Simulation summary

We ran r²SCAN on the (112) face of tetragonal SnMgY (I4/mmm) and found that its surface energy γ is 0.92 J/m^2.
We ran r2SCAN+rVV10 on the (114) surface of SrSeO4 (I41/a) and found that its surface energy γ is 0.76 J/m^2.